WMo3Se4Te4 [Cm], isolated sheet, 2 layers; r2SCAN+D3(BJ)-ATM (remark: doubtful); electron affinity 4.90 eV
Cd2Zn3S2Se3(11-20) slab [R3m], 4.0 Å film; LDA; electron affinity 3.77 eV
LiCdBO3(110) slab [P-1], 8.8 Å film; HSE06; electron affinity 2.32 eV
MgCd4SeTe4 [Cm], (010) surface, 6.8 Å film; LDA; electron affinity 4.07 eV
Co2V2O7(010) slab [C2/m], 12.7 Å film; r2SCAN+rVV10; electron affinity 4.92 eV
In5N3As2 [R-3m], (11-20) surface, 5.2 Å film; r2SCAN+D4; electron affinity 3.94 eV
Ag2GeSSe2(100) slab [Cmc2_1], 12.1 Å film; r2SCAN+D3(BJ)-ATM; electron affinity 4.48 eV
MnPt3O8, antimony substitutional on platinum in a sheet, 1 in 9; LDA+U; electron affinity 6.59 eV
SrPtO3(110) slab [Cmcm], 9.2 Å film; HSE06; electron affinity 3.94 eV
MgZnSi2O6 [C2/c], (110) surface, 12.9 Å film; r2SCAN; electron affinity 3.26 eV
AgCd2AlO4(100) slab [I-42m], 5.1 Å film; LDA; electron affinity 5.79 eV
ordered GaAs0.8Sb0.2(100) slab [I-4], 9.1 Å film; r2SCAN; electron affinity 3.68 eV
Ag2HgGeS3Te(010) slab [Cm], 12.0 Å film; PBEsol; electron affinity 4.83 eV
CaPb2Br6, sheet; HSE06; electron affinity 3.64 eV
LaBiO4 [C2/c], (001) surface, 6.2 Å film; HSE06; electron affinity 4.13 eV
GaAl2As3(10-10) slab [P6_3mc], 3.5 Å film; EV93; electron affinity 2.86 eV
ordered In0.5Ga0.5P(11-20) slab [P3m1], 8.0 Å film; r2SCAN+D4; electron affinity 3.68 eV
CaV2O6(110) slab [C2/c], 14.0 Å film; r2SCAN; electron affinity 3.78 eV
FrAuI2Cl(100) slab [I4/mmm], 16.2 Å film; HISS; electron affinity 4.83 eV
La2PbI2 [P-3m1], isolated sheet, 3 layers; r2SCAN+D3(BJ); electron affinity 4.06 eV
Ba2Au2Sn(100) slab [Immm], 4.8 Å film; HSEsol; electron affinity 2.35 eV
double perovskite Ca2FeOsO6(010) slab, 5.5 Å film; r2SCAN+rVV10 (remark: doubtful: the run may have ended in a false, metastable or unconverged electronic or spin state); electron affinity 4.37 eV
Eu2O2S(11-20) slab [P-3m1], 5.8 Å film; HSE06 (remark: doubtful); electron affinity 3.32 eV
CuTa2O6(100) slab [Imm2], 8.5 Å film; HSE06; electron affinity 5.14 eV
ordered Si0.5Ge0.25Sn0.25(010) slab [Fmm2], 19.4 Å film, hydrogen-capped; LDA; electron affinity 4.20 eV
TiWO5 [Cm], (010) surface, 7.6 Å film; r2SCAN; electron affinity 4.71 eV
ScNbO4(110) slab [C2/m], 11.1 Å film; LDA; electron affinity 3.88 eV
CsPbBiCl6(11-20) slab [P312], 7.3 Å film; r2SCAN; electron affinity 3.08 eV
SrAuAs(110) slab [I4_1md], 6.2 Å film; HSE03; electron affinity 3.05 eV
K2Li2ThS4(010) slab [C2/m], 8.2 Å film; r2SCAN; electron affinity 2.59 eV
KGeTe3 [P-1], (001) surface, 6.5 Å film; LDA; electron affinity 3.65 eV
In5GaTeSe5, isolated sheet; LDA (remark: doubtful); electron affinity 4.60 eV